crystal  symmetry  theory  result
TlMnScS3  Cmcm, No. 63  r2SCAN+SOC  orbital moments (spins along [−0.13 1 0], Mn) 0.009 μB; orbital moments (spins along c, Mn) 0.005 μB
In2CrS4  Imma, No. 74  r2SCAN+SOC  orbital moments (spins along a, Cr) -0.013 μB
TiFeNiPt  Pmmm, No. 47  r2SCAN+SOC  orbital moments (spins along b, Ni) 0.009 μB
Ti4MnFe3  P4/mmm, No. 123  r2SCAN+SOC  orbital moments (spins along c, Mn) 0.014 μB; orbital moments (spins along a, Mn) 0.015 μB
HfNiRh4Zn2  P4/mmm, No. 123  r2SCAN+SOC  orbital moments (spins along c, Rh) 0.022 μB; orbital moments (spins along a, Hf) -0.007 μB; orbital moments (spins along a, Rh) 0.021 μB
MoMn2PtN  P4/mmm, No. 123  r2SCAN+SOC  orbital moments (spins along c, Mn) 0.007 μB; orbital moments (spins along a, Mn) 0.023 μB
FeCo15Ni4  P4/mmm, No. 123  r2SCAN+SOC  orbital moments (spins along c, Fe) 0.053 μB; orbital moments (spins along a, Fe) 0.057 μB
CaVMnP2  I-4m2, No. 119  r2SCAN+SOC  orbital moments (spins along c, Mn) 0.017 μB; orbital moments (spins along a, Mn) 0.011 μB
YMn2B2  C2/c, No. 15  r2SCAN+SOC  orbital moments (spins along b, Mn) 0.013 μB; orbital moments (spins along [1 0 −0.47], Mn) 0.010 μB
FeCo7  Fmmm, No. 69  r2SCAN+SOC  orbital moments (spins along a, Fe) 0.056 μB; orbital moments (spins along c, Fe) 0.057 μB
FePO4  Cmcm, No. 63  r2SCAN+SOC  orbital moments (spins along b, Fe) 0.015 μB; orbital moments (spins along c, Fe) 0.017 μB
CrTa2Se6  C2/m, No. 12  r2SCAN+SOC  orbital moments (spins along [0.39 0 1], Cr) 0.000 μB; orbital moments (spins along [0.39 0 1], Ta) -0.017 μB; orbital moments (spins along [2 0 −3], Cr) 0.011 μB; orbital moments (spins along [2 0 −3], Ta) -0.016 μB
MnIn(BF4)2  P-3m1  r2SCAN+SOC  orbital moments (spins along c, Mn) 0.001 μB; orbital moments (spins along c, In) 0.004 μB; orbital moments (spins along a, Mn) 0.003 μB; orbital moments (spins along a, In) -0.071 μB
CoIr6Pt  C2/m, No. 12  r2SCAN+SOC  orbital moments (spins along [1 0 −0.02], Co) 0.047 μB; orbital moments (spins along b, Co) 0.070 μB
Hf3Zr3FeAl2  P-62m  r2SCAN+SOC  orbital moments (spins along c, Hf) -0.007 μB; orbital moments (spins along c, Zr) -0.007 μB; orbital moments (spins along c, Fe) 0.041 μB; orbital moments (spins along [210], Hf) -0.008 μB; orbital moments (spins along [210], Zr) -0.013 μB; orbital moments (spins along [210], Fe) 0.038 μB
CrAl4  I4/m, No. 87  r2SCAN+SOC  orbital moments (spins along c, Cr) -0.004 μB; orbital moments (spins along a, Cr) -0.007 μB
Mn2CrS6  C2/m  r2SCAN+SOC  orbital moments (spins along [0.52 0 1], Mn) 0.002 μB; orbital moments (spins along [0.52 0 1], Cr) -0.017 μB; orbital moments (spins along b, Mn) 0.003 μB; orbital moments (spins along b, Cr) -0.020 μB
ScCo4Si2  P42/mnm  r2SCAN+SOC  orbital moments (spins along c, Sc) -0.016 μB; orbital moments (spins along c, Si) -0.002 μB; orbital moments (spins along a, Sc) -0.010 μB; orbital moments (spins along a, Si) -0.002 μB
Mn2CoRu  P4/mmm  r2SCAN+SOC  orbital moments (spins along c, Mn) 0.019 μB; orbital moments (spins along c, Co) 0.047 μB; orbital moments (spins along c, Ru) 0.072 μB; orbital moments (spins along a, Mn) 0.023 μB; orbital moments (spins along a, Ru) 0.069 μB
CrRh2Zn  P4/mmm  r2SCAN+SOC  orbital moments (spins along c, Cr) 0.007 μB; orbital moments (spins along a, Cr) 0.002 μB
CuCoOS  P2_1/m, No. 11  r2SCAN+SOC  orbital moments (spins along b, S) 0.004 μB
Mn(SeO4)2  C2/m  r2SCAN+SOC  orbital moments (spins along b, Mn) -0.016 μB; orbital moments (spins along [0.77 0 1], Mn) -0.012 μB
Sc2Mn3Ni  P63/mmc  r2SCAN+SOC  orbital moments (spins along b, Sc) -0.002 μB; orbital moments (spins along b, Mn) 0.012 μB; orbital moments (spins along [210], Sc) -0.002 μB; orbital moments (spins along [210], Mn) 0.013 μB; orbital moments (spins along [210], Ni) 0.020 μB
BaCr2As2  I4/mmm, No. 139  r2SCAN+SOC  orbital moments (spins along c, Cr) -0.012 μB; orbital moments (spins along a, Cr) -0.013 μB